DFT results

MgCuP (P4/nmm)
functional: hybrid DFT (HSE06)
formation enthalpy: -0.52 eV/atom

UO2F2, isolated sheet
functional: rVV10+SOC
electron affinity: 7.17 eV

Rb2InBiBr6 (R3)
functional: DFT-PBEsol
harmonic average of the effective mass of holes over crystal directions: 0.175 m₀

Cs4K4Te3Se (I4mm)
functional: hybrid DFT (HSE06)
computed bandgap: 2.74 eV

Cs3H2F (100) surface (I4/mmm), 10.8 Å thin film
functional: DFT (LDA)
remark: doubtful: it includes the strain energy of another functional's geometry
surface formation energy: 0.28 J/m^2

Mn2Ru5RhGa4 (Cm)
functional: DFT (r2SCAN)
remark: not the ground state
computed bandgap: 0.00 eV

YbVO4 (100) surface (I4_1/amd), 7.0 Å thin film
functional: DFT (r2SCAN)
largest local magnetic moment (spin contribution): 0.932 μB

SrPb2O2Cl2 (C2/m), isolated sheet, thickness of 3 layers
functional: DFT (r2SCAN)
computed minimum direct band gap: 3.027 eV

TaMo3 (P4/mmm), neutral point defect V_Mo (site 3 of 4), Mo-rich limit, 32-atom supercell
functional: DFT-PBEsol
energy of formation: 4.04 eV

CdHg4S5 (010) surface (Cm), 4.2 Å thin film
functional: DFT-PBEsol
computed bandgap: 1.34 eV

Ru2RhAl3 (P4/mmm), neutral point defect V_Al (next to 4 Rh and 4 Ru), supercell size: 24 atoms, reference: pure elements
functional: DFT-PBEsol
energy of formation: 4.39 eV

ZrMoS2Te2 (P3m1), neutral point defect V_S (next to 3 Mo), supercell size: 24 atoms, reference: pure elements
functional: DFT (r2SCAN)
remark: doubtful: it includes the strain energy of another functional's geometry
energy of formation: 3.34 eV

Hf5SSe9 (P1)
functional: rev-vdW-DF2
computed maximum gap around the Fermi energy: 0.381 eV
computed HOMO-LUMO energy gap ΔE_HL: 0.381 eV

Ga5Ge (Cmmm), (010) surface, 11.9 Å film
functional: vdW-DF3-opt2
workfunction: 4.45 eV

Nb2Ta3Al (R-3m)
functional: WC
remark: doubtful: it includes the strain energy of another functional's geometry
formation enthalpy: 0.07 eV/atom

IrPt11Ag4 (Ama2), dopants on mutually distant sites
functional: DFT (r2SCAN)
shortest Ir···Ir pair distance d_min: 4.846 angstrom

CrHg5O6 (C2/c), Al substituting for Hg (site 1 of 3), 1 in 10
functional: DFT (r2SCAN)
remark: doubtful: two programs disagree under PBEsol
substitutional energy: -5.95 eV

TaSn4S5Se5 (Cm), isolated sheet, 1 layer thick
functional: SG4
remark: doubtful: it includes the strain energy of another functional's geometry
formation enthalpy: -0.47 eV/atom

Y3RuNi2 (P4/mmm)
functional: MACE-MPA-0 (machine-learned potential)
polycrystalline shear modulus in the Voigt-Reuss-Hill approximation: 37.41 GPa
VRH-averaged elastic modulus E: 98.15 GPa
C11: 157.7 GPa
C12: 50.75 GPa
C13: 53.44 GPa
C33: 151.8 GPa

SrPt4P6 (C2/c)
functional: DFT-PBEsol
remark: doubtful
harmonic average of the effective mass of holes over crystal directions: 0.738 m₀

CsLaSTe (11-20) surface (R3m), 4.5 Å thin film
functional: DFT-PBEsol
computed bandgap: 2.56 eV

La3Zn2 (101) surface (I4/mmm), 3.7 Å thin film
functional: DFT (LDA)
remark: doubtful: it includes the strain energy of another functional's geometry
surface formation energy: 1.05 J/m^2

Ca3Pd9B2Sn (P-3m1)
functional: DFT-PBEsol
mean density of states in a window of roughly ±0.4 eV centred on E_F: 0.324 states/eV per atom

Ca3Cu7Ga2 (C2/m), neutral Ca vacancy (20-fold site), 36-atom cell
functional: DFT-PBEsol
mean density of states in a window of roughly ±0.4 eV centred on E_F: 0.455 states/eV per atom

CoCu2 (001) surface (P2/m), 6.2 Å thin film
functional: DFT-PBEsol
total magnetic moment per atom: 0.51 μB per atom

MgYHgTl (F-43m)
functional: DFT (r2SCAN)
lattice parameter along the a axis: 7.259 angstrom

LiNd2O3H (Immm), (010) surface, 5.5 Å film
functional: DFT (r2SCAN)
largest local magnetic moment (spin contribution): 2.918 μB

SrRu2IrGa4 (R-3m)
functional: rev-vdW-DF2
mean density of states in a window of roughly ±0.4 eV centred on E_F: 0.527 states/eV per atom

Pd13Al9 (P-3m1), point defect Au_Pd (site 1 of 4), 1 in every 26 substituted
functional: DFT (r2SCAN)
mean density of states in a window of roughly ±0.4 eV centred on E_F: 0.287 states/eV per atom

Hf2Zn3In (Fmmm), neutral Hf vacancy (next to 2 Hf, 4 In and 8 Zn), 36-atom cell, from the pure elements
functional: DFT-PBEsol
energy of formation: 1.90 eV

BiInO3 (Pna21), (100) surface, 11.9 Å film
functional: HSEsol
computed minimum direct band gap: 3.623 eV

TaW4Ir5 (110) surface (P4/mmm), 3.9 Å thin film
functional: hybrid DFT (HSE06)
workfunction: 4.55 eV